PBEsol at r2SCAN's lattice gives phosphorus substituting for oxygen (PO) in quartz (SiO2) (space group P3221) (charge +1, C1 symmetry) (remark: the ground state's spin is unsure) an average P–Si bond length over 2 bonds to the defect P of 2.222 Å.